DFT results

- PtPdSe3S [Cm]: TPSS (remark: doubtful: it includes the strain energy of another functional's geometry) energy of mixing from PtPdS4 and PtPdSe4 in the C2/m structure 2.301 meV/atom